When triclinic Bi₃As₅O₁₂ (No. 1) is calculated with SevenNet-0+D3(BJ) (machine-learned potential), the bulk modulus B0 is 21 GPa. When STAS (Sr₃Al₃Si₂TaO₁₄) (lattice parameters set to Sr₃Ga₃Si₂TaO₁₄ values) is calculated with PBEsol, the bulk modulus B0 is 90 GPa. When orthorhombic Ni₄PdCoFe₂ (No. 47) is calculated with SevenNet-0 (machine-learned potential), the bulk modulus B0 is 162 GPa. We ran MACE-MPA-0 (machine-learned potential) on tetragonal In₂CuAgPt₄ (No. 123) and found that its bulk modulus B0 is 156 GPa. We ran MACE-MPA-0 (machine-learned potential) on trigonal Be₃CdS₂Se₂ (No. 156) (under an applied pressure of 8 GPa) and found that its bulk modulus B0 is 102 GPa. We ran r²SCAN on orthorhombic In₅NP₃As (No. 44) and found that its bulk modulus B0 is 75 GPa. We ran SevenNet-l3i5+D3(BJ) (machine-learned potential) on HfZrO4 (Cmmm) and found that its bulk modulus B0 is 210 GPa. We ran PBE on cubic perovskite TiPbO₃ and found that its bulk modulus B0 is 172 GPa. In experiments on TiPbO3 (tetragonal perovskite, P4mm), the bulk modulus is 85.7 GPa (X-ray diffraction). We ran PET-MAD-S 1.6 (machine-learned potential) on trigonal PbSi₅C₆ (No. 156) and found that its bulk modulus B0 is 186 GPa. We ran PET-OMAD-S (machine-learned potential) on Hf3NbTi2N6 (C2/m) and found that its bulk modulus B0 is 273 GPa. When rhombohedral VNb₂Hf₂C₅ (No. 160) is calculated with PET-MAD-S 1.6 (machine-learned potential), the bulk modulus B0 is 246 GPa. When half-Heusler NiHfSi is calculated with PBE, the bulk modulus B0 is 155 GPa. When cubic Cd₃Pd (No. 221) is calculated with PBE, the bulk modulus B0 is 83 GPa. When rhombohedral ZnBe₃S₃Se (No. 160) is calculated with PBEsol, the bulk modulus B0 is 85 GPa. We ran PET-OMAD-S (machine-learned potential) on Ti3V3GaGe (R3) and found that its bulk modulus B0 is 137 GPa. We ran r²SCAN on rhombohedral perovskite NbKO₃ and found that its bulk modulus B0 is 125 GPa. In the lab, NbKO3 (orthorhombic, Amm2) shows a bulk modulus of 143 GPa (300 K, isothermal, Murnaghan fit up to 12 GPa, X-ray diffraction under pressure). We ran r²SCAN on trigonal ordered InP₀.₅As₀.₅ (No. 156) and found that its bulk modulus B0 is 63 GPa. When orthorhombic TiZr₂HfN₄ (No. 25) is calculated with MACE-MPA-0 (machine-learned potential), the bulk modulus B0 is 263 GPa. We ran SevenNet-0 (machine-learned potential) on In3Na5O4 (I4/mmm) and found that its bulk modulus B0 is 32 GPa. When trigonal SnCdSrH₂ (No. 156) is calculated with vdW-DF-cx, the bulk modulus B0 is 45 GPa. When orthorhombic NbAlO₄ (No. 44) is calculated with SevenNet-0 (machine-learned potential), the bulk modulus B0 is 120 GPa. When chalcopyrite ZnSiAs2 (I-42d) is calculated with WC, the bulk modulus B0 is 83 GPa. We ran SevenNet-0 (machine-learned potential) on cubic perovskite TiBaO₃ (optimized at 4 GPa from an initial Imma geometry) and found that its bulk modulus B0 is 177 GPa. Experiment gives TiBaO3 (cubic perovskite, Pm-3m) at ambient pressure a bulk modulus of 200 GPa. When cubic LuRh₂Mn (No. 225) (lattice parameters set to MnRh₂Ti values) is calculated with PBEsol, the bulk modulus B0 is 260 GPa.